Calculated properties

ScTaGe4 in F222 by DFT-PBEsol => bulk modulus 129 GPa
orthorhombic LaSn4 in Cmcm, no. 63 by MACE-MPA-0 (machine-learned potential) => bulk modulus 51 GPa
hexagonal TiSi2C3 in P6_3mc, no. 186 by PET-OMat-S (machine-learned potential) => bulk modulus 184 GPa
HfGeSi2N4O2 in P1 by MACE-MPA-0 (machine-learned potential) => bulk modulus 91 GPa
simple cubic selenium in Pm-3m, no. 221 by DFT-r2SCAN => bulk modulus 78 GPa; vs expt.: Se (phase not stated): bulk modulus 9.1 GPa (measurement temperature between 1 and 300 K)
monoclinic ordered Bi2Te0.5S1.5Se in P2/m, no. 10 by MACE-MPA-0+D3(BJ) (machine-learned potential) => bulk modulus 37 GPa
cubic Cd3PbSe4 in Pm-3m, no. 221 by PET-OMAD-S (machine-learned potential) => bulk modulus 64 GPa
monoclinic Bi2InSbTe6 in Pm, no. 6 by MACE-MPA-0+D3(BJ) (machine-learned potential) => bulk modulus 35 GPa
RuOs3GeSn3 in P1 by MACE-MPA-0 (machine-learned potential) => bulk modulus 167 GPa
monoclinic Ca2Ti2MnO8 in C2/m, no. 12 by DFT-PBEsol => bulk modulus 137 GPa
Sn5Ge2Si3 in R3m by MACE-MPA-0 (machine-learned potential) => bulk modulus 56 GPa
cubic NiRu3Si8 in Pm-3m, no. 221 by PET-OMat-S (machine-learned potential) => bulk modulus 160 GPa
rhombohedral InBP2 in R3m, no. 160 by PET-MAD-S 1.6 (machine-learned potential) => bulk modulus 88 GPa
monoclinic Sc4AlInN6 in C2/m, no. 12 by PET-OMAD-S+D3(BJ) (machine-learned potential) => bulk modulus 209 GPa
cubic Rb4ClF3 in Pm-3m, no. 221 by PBE+D3 => bulk modulus 20 GPa
trigonal Ti3CN2 in P-3m1, no. 164 by DFT-PBE => bulk modulus 267 GPa
monoclinic lanthanum scandate in P2_1/m, no. 11 by DFT-PBE => bulk modulus 85 GPa
rock-salt yttrium monosulfide by SevenNet-0 (machine-learned potential) => bulk modulus 93 GPa; vs expt.: bulk modulus 96.95 GPa
Pb3Sn2S4Se in R3m by PET-MAD-S 1.6 (machine-learned potential) => bulk modulus 54 GPa
monoclinic ordered Mg0.5Cd0.5Se0.25S0.75 in Cm, no. 8 by PET-OMAD-S (machine-learned potential) => bulk modulus 55 GPa
PtCoCuNi5 in I212121 by EAM (force field) => bulk modulus 189 GPa
cubic ordered AlSb0.75As0.25 in P-43m, no. 215 by DFT-PBE => bulk modulus 53 GPa
Hf5ZrN6 in C2/m by MACE-MPA-0 (machine-learned potential) => bulk modulus 274 GPa
orthorhombic TiCoCuAl in Pmm2, no. 25 by EAM (force field) (remark: doubtful: it relaxed to a cell whose proportions differ from the given one's by over 8%) => bulk modulus 102 GPa
cubic ordered Si0.125Ge0.875 in P-43m, no. 215 by GFN1-xTB (tight binding) => bulk modulus 69 GPa
GaSc2InO6 in R3 by DFT-PBEsol => bulk modulus 185 GPa
rhombohedral In7P2As5 in R3m, no. 160 by PET-OMat-S (machine-learned potential) => bulk modulus 51 GPa
ilmenite-type LiNbO3 in R-3 by vdW-DF2 => bulk modulus 79 GPa; vs expt.: LiNbO3 (R3c): bulk modulus 115.4 GPa (single crystal, 298 K, constant E, Reuss value from measured single-crystal elastic constants)
Ca3Ag3As2P in P-62c by PET-OMat-S (machine-learned potential) => bulk modulus 61 GPa
orthorhombic ordered Sn0.5Si0.25Ge0.25O2 in Imm2, no. 44 by DFT-PBEsol => bulk modulus 209 GPa
orthorhombic CsKS3 in Cmc2_1, no. 36 by DFT-PBEsol => bulk modulus 17 GPa
TaWO4 in P-421m by SevenNet-l3i5 (machine-learned potential) (remark: doubtful: it relaxed to a cell whose proportions differ from the given one's by over 8%) => bulk modulus 212 GPa